Crystal, Symmetry, Theory, Magnetic moment [μB per atom]
Ho1 Na1 O2, R-3m, TASK, 1.00
rutile VO2, -, vdW-DF, 0.33